trigonal Ga3Sr3Ge2SbO14 (space group P321); HSE06; calculated smallest direct gap 5.16 eV
α-Hg2MoO4 (space group C2/c); r2SCAN+D4; calculated smallest direct gap 2.10 eV